We ran PBE on Pt$_{2}$Cu$_{3}$ in R$\bar{3}$m, no. 166 (biaxial ε$_{∥}$ = +2%, (11$\bar{2}$0) plane) (remark: doubtful) and found that its half-trace of the in-plane stress tensor (compression negative) is 6.106 GPa. We ran MACE-MPA-0 (machine-learned potential) on Na$_{2}$Mn$_{2}$PAs in P4mm, no. 99 (remark: doubtful: it relaxed to a cell whose proportions differ from the given one's by over 8%) and found that its lowest Γ-point phonon frequency excluding acoustic modes (imaginary reported as negative) is 121.8 1/cm.